First-principles data

Formula, System, Method, Remark, ¹⁷O quadrupole coupling C_Q (eQV_zz/h) [MHz], EFG tensor asymmetry
amorphous InGaZnO4 (a-InGaZnO4), "O atom (neighbours Zn at 1.88 Å (which has 4 O), Zn at 1.88 Å (3 O), In at 2.05 Å (5 O); 2.49 Å from the defect) at an O vacancy holding one H (charge +1; as H on metal; the missing O was bonded to 1 In, 1 Ga and 1 Zn; nearest metals Ga at 1.7 Å, Zn at 2.1 Å, In at 2.3 Å, Zn at 2.8 Å and Zn at 3.0 Å)", DFT-r2SCAN, such values missed their lab check; a learned potential made the glass, 3.84, 0.35